Simulation summary

Compound; Case; Theory; Remark; ¹¹⁵In C_Q [MHz]
amorphous InZnO_x (In/Zn = 1/5); "In atom (bonded to 6 O; 3.76 Å from the defect) at an O vacancy holding one H (charge +1; as H on metal; the missing O was bonded to 1 In and 3 Zn; nearest metals Zn at 2.1 Å, Zn at 2.2 Å, Zn at 2.4 Å, In at 2.4 Å and Zn at 3.1 Å)"; HSE06 on r2SCAN geometries; "such values missed their lab check, which had only other elements; a learned potential made the glass"; -249